Simulation summary

PBEsol predicts that Hf2CN4 (space group P-3m1, trigonal) has a θD from elastic constants of 293.4 K.
PBEsol predicts that ZnPb2SnTe4 (space group P2/m, monoclinic) has a θD from elastic constants of 176.0 K.